Computed values

Crystal; Symmetry; experimental value; Method; Result
CaV13O18; P1; -; r2SCAN+U; formation enthalpy -2.44 eV per atom
NaInSi2O6; C2/c; density = 4.13 g/cm³ (pyroxene, calculated from X-ray cell); r2SCAN+rVV10; "calculated density 4.18 g/cm^3; signed distance to the hull of all other phases (positive above) -28 meV/atom; cohesive energy (E_coh) 5.74 eV per atom"
LuNaO₂; #166; -; r2SCAN meta-GGA; "calculated density 7.31 g/cm^3; signed distance to the hull of all other phases (positive above) -141 meV/atom; cohesive energy (E_coh) 5.83 eV per atom"
Na₄SiO₄; #2; -; HSE06 hybrid DFT; calculated bandgap 5.04 eV